First-principles data

orthorhombic PtCuCo$_2$W$_2$Ti$_2$ [Fmmm, no. 69] by DFT (PBEsol) -> E$_{form}$ -0.15 eV/atom
SrPtF [R-3m] by r2SCAN+rVV10 (remark: doubtful: it includes the strain energy of another functional's geometry) -> E$_{form}$ -2.44 eV/atom
hexagonal yttrium aluminum silicide (YAlSi) [P-6m2, no. 187] by DFT-LDA -> E$_{form}$ -0.68 eV/atom
InAlSe2 [C2/c] by HSE06 hybrid DFT -> E$_{form}$ -0.79 eV/atom